hybrid DFT (HSE06) predicts that the cubic RhNiCuGa(110) surface (No. 216) (6.1 Å thick film) has a density of states within about 0.2 eV of the Fermi energy of 0.442 states/eV per atom.
vdW-DF-cx predicts that the orthorhombic AuAg(001) surface (No. 51) (10.0 Å thick film) has a density of states within about 0.2 eV of the Fermi energy of 0.286 states/eV per atom.
HISS predicts that a (110) film of CrMnAl$_{2}$ (~10 Å thick, outermost Al replaced by Cd) has a density of states within about 0.2 eV of the Fermi energy of 0.358 states/eV per atom.
DFT (r2SCAN) gives the (100) surface of Zr3Nb2N5 (C2/m) (4.6 Å film) a density of states within about 0.2 eV of the Fermi energy of 0.636 states/eV per atom.
DFT (PBEsol) gives the monoclinic Pd$_{7}$Al$_{3}$(110) surface (No. 12) (7.7 Å thick film) a density of states within about 0.2 eV of the Fermi energy of 0.358 states/eV per atom.
hybrid DFT (HSE06) predicts that the orthorhombic SrPd$_{2}$Al(010) surface (No. 59) (10.3 Å thick film) (remark: doubtful) has a density of states within about 0.2 eV of the Fermi energy of 0.262 states/eV per atom.
HISS predicts that the tetragonal Y$_{2}$ScCu$_{3}$(101) surface (No. 123) (12.7 Å thick film) has a density of states within about 0.2 eV of the Fermi energy of 0.505 states/eV per atom.
hybrid DFT (HSE06) predicts that the trigonal Fe$_{2}$CoNi$_{3}$(10-10) surface (No. 164) (6.4 Å thick film) (remark: doubtful: the cells may be in different spin or electronic states, so their differences needn't come from the stated change) has a density of states within about 0.2 eV of the Fermi energy of 0.279 states/eV per atom, a spin polarization near the Fermi level of -16.61 % and a largest on-site spin moment of 3.309 Bohr magnetons.